First-principles data

| crystal | symmetry | system | method | result | expt. |
|---|---|---|---|---|---|
| ordered Mg₀.₅Zn₀.₅MoN₂ | P-3m1, no. 164 | uniaxial strain ∥ [0001]: -3.6%, transverse dimensions constant | HSE06 | calculated smallest valence-to-conduction band gap at the same k-point 2.471 eV | - |
| Ge₆SSe₃Te₂ | P3m1, no. 156 | +3% biaxial strain in (0001), no Poisson relaxation | HSE06 | calculated smallest valence-to-conduction band gap at the same k-point 1.045 eV; hole conductivity effective mass (directional harmonic mean) 0.395 m₀; average in-plane stress (σxx + σyy)/2 (tensile > 0) 3.381 GPa | - |
| S | P3221 | at 0.5 GPa | r2SCAN+D3(BJ) | calculated smallest valence-to-conduction band gap at the same k-point 2.333 eV | - |
| magnesium aluminum selenide Mg₂Al₂Se₅ | P-3m1, no. 164 | at p = 1 GPa | HSE06+D3 | calculated smallest valence-to-conduction band gap at the same k-point 2.277 eV; hole conductivity effective mass (directional harmonic mean) 0.648 m₀ | - |
| yttrium gallium bromide YGaBr₆ | Fm-3m, no. 225 | - | mTASK | calculated smallest valence-to-conduction band gap at the same k-point 2.280 eV | - |
| Mg2LaTaO6 | C2/m | - | r²SCAN | calculated smallest valence-to-conduction band gap at the same k-point 3.765 eV | - |
| Cd₃Be₅S₄Se₄ | P3m1, no. 156 | at p = 4 GPa | HSE06 | calculated smallest valence-to-conduction band gap at the same k-point 1.612 eV; hole conductivity effective mass (directional harmonic mean) 0.427 m₀ | - |
| CH₆F₆N₃As | R-3m, no. 166 | - | HSE06+D3 | calculated smallest valence-to-conduction band gap at the same k-point 5.309 eV | - |
| PbSnMgTe3 | Imm2 | +3% biaxial strain in the (100) plane | HSE06 | calculated smallest valence-to-conduction band gap at the same k-point 1.222 eV; total energy per atom referenced to zero strain 13.57 meV atom⁻¹; average in-plane stress (σxx + σyy)/2 (tensile > 0) 2.215 GPa | - |
| cristobalite-type GeO₂ | P4₁2₁2, no. 92 | +3.6% [100]/[001] shear strain | r²SCAN | calculated smallest valence-to-conduction band gap at the same k-point 4.047 eV | unstrained GeO2 (rutile, P42/mnm): band gap = 4.68 eV |
| Ga₄BPAs₄ | Imm2, no. 44 | +2% biaxial strain in (100), no Poisson relaxation | GW (G0W0@r2SCAN) | calculated smallest valence-to-conduction band gap at the same k-point 0.897 eV | - |
| SiH₄ | C2/c, no. 15 | at p = 4 GPa | HSE06+D3 | calculated smallest valence-to-conduction band gap at the same k-point 6.886 eV; optical transition energy (median) 9.656 eV | - |